At the PBEsol ΔSCF on r2SCAN+rVV10 geometries level, a surface O atom (bonded to Hf, and to Sn of the adsorbate; accepting an H bond from O; level with the adsorbate-free surface's top heavy atom) beside the adsorbed product of the step O-Sn(NMe2)3* + H2O → O-Sn(NMe2)2(OH)* + HNMe2 (earlier: Sn(NMe2)4 binds at O-H and loses NMe2 as HNMe2) on hydroxylated (-111) face of monoclinic-phase HfO2 bearing 2.3 terminal and 2.3 bridging OH groups per square nanometer (surface concentration Γ = 0.76 nm⁻²) (remark: its lab check passed, but had no case like this; the product may have lower forms) shows a core-level O 1s binding energy (from the vacuum level of the adsorbate-free surface, calibrated to one measured line) of 535.05 eV and a core-level O 1s binding-energy shift (relative to the substrate's own line) of -0.30 eV.
At the HSE06 ΔSCF on r2SCAN+rVV10 geometries level, an O atom (in a molecule with no bond to the surface; bonded to P; accepting 2 H bonds from O) of intact adsorbed PO(OMe)3 on silanol-terminated SiO2 (α-cristobalite, (101) face) with 4.9 single ≡Si–OH sites per nm² (surface concentration Γ = 0.61 nm⁻²) (remark: its lab check passed, but had no case like this) shows a core-level O 1s binding energy (from the vacuum level of the adsorbate-free surface, calibrated to one measured line) of 537.49 eV and a core-level O 1s binding-energy shift (relative to the substrate's own line) of -0.46 eV.
According to r2SCAN ΔSCF on r2SCAN+rVV10 geometries, a surface O atom (bonded to 2 H and Zn; donating an H bond to O; 0.6 Å above the adsorbate-free surface's top heavy atom) beside intact adsorbed CO on hydroxylated wurtzite ZnO(0001), with 5.6 bridging OH per nm² (coverage 0.92 per nm²) (remark: the slab has an unscreened polarization field; the slab's own field lowers the top's lines by roughly 0.2 eV against the substrate's; a bond of the surface opens) has a core-level O 1s binding energy (from the vacuum level of the adsorbate-free surface, calibrated to one measured line) of 536.67 eV, a core-level O 1s binding-energy shift (relative to the substrate's own line) of 3.40 eV and an initial-state part of the O 1s shift (relative to the substrate's own line) of 1.48 eV.
According to r2SCAN ΔSCF on r2SCAN+rVV10 geometries, an O atom (in ClOS; bonded to S, and to Zr of the surface) of reacted SOCl2 (split into ClOS (on O and Zr) and Cl (on Zr)) on bare monoclinic ZrO2(-111) (coverage 0.75 per nm²) (remark: its lab check passed, but had no case like this; other products may be lower) has a core-level O 1s binding energy (from the vacuum level of the adsorbate-free surface, calibrated to one measured line) of 537.59 eV, a core-level O 1s binding-energy shift (relative to the substrate's own line) of 2.44 eV, an initial-state part of the O 1s shift (relative to the substrate's own line) of 1.83 eV and a final-state (screening) part of the O 1s shift (relative to the substrate's own line) of 0.61 eV.
According to r2SCAN ΔSCF on r2SCAN+rVV10 geometries, an O atom (in C2CoO2; bonded to C; one of 2 alike) of the adsorbed product of the step O-H* + CoCp(CO)2 → O-Co(CO)2* + CpH on hydroxylated α-Al2O3(0001), with 15.3 bridging OH per nm² (coverage 0.73 per nm²) (remark: its lab check passed, but had no case like this; the product may have lower forms; less sure, as electrons probably drifted into a level that the hole pulls down) has a core-level O 1s binding energy (from the vacuum level of the adsorbate-free surface, calibrated to one measured line) of 537.76 eV, a core-level O 1s binding-energy shift (relative to the substrate's own line) of 3.52 eV and a final-state (screening) part of the O 1s shift (relative to the substrate's own line) of 0.15 eV.